1. HfZrO4 in Pc, W on Hf's site next to interstitial H, polar orthorhombic phase, Hf and Zr in alternate (001) planes, charge -1, C1 symmetry, local vibrational mode: the highest of 3, mainly a stretch of W-H: r²SCAN Δω_harm (H→D at the defect) -553.2 cm⁻¹, harmonic frequency ratio r = ω(H)/ω(D) for deuterium substitution of the defect's hydrogen 1.408
2. alpha-Al₂O₃, Ga-N pair (Ga_Al–N_O), charge +4, C1 symmetry, local vibrational mode: the highest of 2: r²SCAN (remark: its lab check passed, but had no case like this) harmonic wavenumber shift Δν for ¹⁵N-for-¹⁴N substitution at the defect's nitrogen atom -20.2 cm⁻¹, ¹⁶O → ¹⁸O isotope shift of the harmonic frequency for an O atom 1.37 Å from the defect N atom -15.8 cm⁻¹
3. bixbyite In₂O₃ in Ia3̄, no. 206, N-Zn pair (N_O–Zn_In), charge +3, C1 symmetry, local vibrational mode: the 3rd highest of 3: r²SCAN (remark: its lab check passed, but had no case like this) harmonic wavenumber shift Δν for ¹⁵N-for-¹⁴N substitution at the defect's nitrogen atom -4.4 cm⁻¹
4. wurtzite AlN, B-Ge pair (B_Al–Ge_Al), charge -1, Cs symmetry, local vibrational mode: the only one, mainly a stretch of N-B: r²SCAN change in harmonic wavenumber when the defect's boron-11 atom is replaced by boron-10 36.5 cm⁻¹, change in harmonic vibrational frequency upon ¹⁵N labeling of one ¹⁴N located 1.38 Å from the B of the defect -19.0 cm⁻¹
5. zinc blende GaAs, O-Si pair (O_As–Si_Ga), charge 0, Cs symmetry, local vibrational mode: the 4th highest of 4: r²SCAN change in harmonic wavenumber when the defect's silicon-28 atom is replaced by silicon-30 -6.8 cm⁻¹, change in harmonic vibrational frequency upon ¹⁸O labeling of the ¹⁶O atom of the defect -2.7 cm⁻¹
6. zinc-blende GaP in F-43m, O on P's site, charge -1, Cs symmetry, local vibrational mode: the only one: r²SCAN change in harmonic vibrational frequency upon ¹⁸O labeling of the ¹⁶O atom of the defect -27.6 cm⁻¹
7. beta-Si3N4 in P63/m, Mg on Si's site next to Si on N's site, charge -1, C1 symmetry, local vibrational mode: the 3rd highest of 6, mostly of atoms other than the defect's Mg: r²SCAN (remark: the structure may be metastable in r2SCAN; may lie within the host's longitudinal optical band) change in harmonic vibrational frequency upon ¹⁵N labeling of one ¹⁴N located 1.92 Å from the Mg of the defect -26.1 cm⁻¹
8. zinc blende AlAs, O-H pair (O_As–Hᵢ), charge +2, Cs symmetry, local vibrational mode: the 6th highest of 7, in a phonon gap: r²SCAN (remark: its lab check passed, but had no case like this) change in harmonic vibrational frequency upon ¹⁸O labeling of the ¹⁶O atom of the defect -6.2 cm⁻¹
9. wurtzite GaN, Fe-Li pair (Fe_Ga–Li_Ga), charge -2, Cs symmetry, local vibrational mode: the 4th highest of 9, in a phonon gap: r²SCAN (remark: its lab check passed, but had no case like this) change in harmonic vibrational frequency upon ¹⁵N labeling of one ¹⁴N located 2.02 Å from the Li of the defect -4.0 cm⁻¹
10. o-HfO₂ in Pca2₁, no. 29, Y-H pair (Y_Hf–Hᵢ), charge +1, C1 symmetry, local vibrational mode: the highest of 2, mainly a stretch of O-H: r²SCAN Δω_harm (H→D at the defect) -984.8 cm⁻¹, harmonic frequency ratio r = ω(H)/ω(D) for deuterium substitution of the defect's hydrogen 1.376, ¹⁶O → ¹⁸O isotope shift of the harmonic frequency for an O atom 0.97 Å from the defect H atom -11.1 cm⁻¹